bare Cu(111) slab, surface Cu atom (bonded to H and 9 Cu, and to Al of the adsorbate; 0.1 Å above the adsorbate-free surface's top heavy atom) beside the adsorbed product of the step AlHMe2 → AlMe2* + H*, surface coverage 1.14 nm⁻² / r²SCAN ΔSCF on r²SCAN+rVV10 geometries (remark: its lab check passed, but had no case like this; the product may have lower forms) / core-level Cu 2p3/2 binding energy (from the Fermi level, calibrated to one measured line): 933.00 eV / core-level Cu 2p3/2 binding-energy shift (relative to the substrate's own line): 0.20 eV / initial-state part of the Cu 2p3/2 shift (relative to the substrate's own line): 0.25 eV / final-state (screening) part of the Cu 2p3/2 shift (relative to the substrate's own line): -0.05 eV